DFT results

Ca$_2$MnSnSe$_4$ (space group No. 10), neutral manganese vacancy, 32-atom supercell by r²SCAN+rVV10 (remark: doubtful: the moment doesn't fit the electron count, so bands are partly filled on this k-mesh) -> net spin moment of the cell 13.13 μB, largest spin moment on one atom 4.591 μB
Cd4HgS3Te2 (space group Cm), (010) surface, 4.3 Å film by HSE06 hybrid DFT -> mean distance to the nearest neighbour 2.528 Å, distance between the film's outermost nuclei 3.236 Å, shortest distance between two atoms 2.459 Å
Mg$_3$ZnO$_4$(010) surface (space group No. 8), 8.2 Å thick by DFT (PBEsol) -> surface energy 1.35 J/m2
Zn$_5$S$_4$Se (space group No. 82) by HSE06 hybrid DFT -> calculated band gap 3.07 eV
Ca$_3$Mg$_2$Al (space group No. 10), neutral magnesium-on-aluminum antisite, 48-atom supercell by r2SCAN meta-GGA -> density of states within about 0.4 eV of the Fermi level 0.656 states/eV per atom
BaIr$_8$P$_4$ (space group No. 2), sulfur substitutional on phosphorus, 1 out of 8 by r²SCAN+SOC -> density of states within about 0.4 eV of the Fermi level 0.399 states/eV per atom
La$_2$PtPd$_5$ (space group No. 55), neutral lanthanum-on-palladium antisite (site 3 of 3), 32-atom supercell by rev-vdW-DF2 -> density of states within about 0.4 eV of the Fermi level 0.242 states/eV per atom
VCoGe(100) surface (space group No. 62), 8.9 Å thick by HSE06 hybrid DFT (remark: doubtful: it includes the strain energy of another functional's geometry) -> surface energy 2.00 J/m2
Cs2CaClI3 (space group Immm), (010) surface, 12.1 Å film by HSEsol (remark: doubtful: it includes the strain energy of another functional's geometry) -> surface energy 0.12 J/m2
MnRhTe(110) surface (space group No. 216), 8.6 Å thick by WC -> density of states within about 0.2 eV of the Fermi level 0.480 states/eV per atom, spin polarisation near the Fermi level 84.75 %, largest spin moment on one atom 4.062 μB
BeZnSe$_2$(110) surface (space group No. 31), 10.2 Å thick by DFT (PBEsol) -> ionization potential 5.45 eV
HfPdGa$_2$(100) surface (space group No. 62), 9.8 Å thick by DFT (PBEsol) -> work function 4.38 eV